Crystal  Symmetry  Case  Functional  E$_{f}$ [eV]
MgTi$_{4}$O$_{8}$  I$\bar{4}$m2, no. 119  neutral O monovacancy (3-fold site), 26-atom cell, μ$_{i}$ = μ$_{i}$(pure element)  r²SCAN  5.97
Au$_{4}$In$_{3}$Sn$_{3}$Sb$_{2}$  Cm, no. 8  neutral Au monovacancy (next to 5 In and 3 Sb), 36-atom cell, μ$_{i}$ = μ$_{i}$(pure element)  PET-OMAD-S (machine-learned potential)  0.86